DFT results

gallium selenite (Ga$_{2}$(SeO$_{3}$)$_{3}$) (#176) was studied in r²SCAN, where its r2SCAN band gap without spin-orbit coupling equals 4.64 eV.

Ge$_{3}$InLa$_{9}$S$_{21}$ (#146) was studied in r²SCAN, where its r2SCAN band gap without spin-orbit coupling equals 2.35 eV.

Within r²SCAN, Li$_{2}$O$_{8}$W$_{2}$Zn (#2) is found to have a r2SCAN band gap without spin-orbit coupling of 3.69 eV.

Within r²SCAN, B$_{36}$CSi$_{9}$Y$_{2}$ (#8) is found to have a r2SCAN band gap without spin-orbit coupling of 1.33 eV.

Cl$_{3}$O$_{8}$Rb$_{3}$S$_{2}$Sn$_{2}$ (#12) was studied in r²SCAN, where its r2SCAN band gap without spin-orbit coupling equals 3.34 eV.

Within r²SCAN, GeS$_{2}$Sr$_{2}$Te$_{2}$ (#11) is found to have a r2SCAN band gap without spin-orbit coupling of 0.68 eV.

Within r²SCAN, Cs$_{2}$Pt$_{3}$S$_{4}$ (#69) is found to have a r2SCAN band gap without spin-orbit coupling of 1.81 eV.

wurtzite lanthanum nitride was studied in r²SCAN, where its r2SCAN band gap without spin-orbit coupling equals 1.45 eV.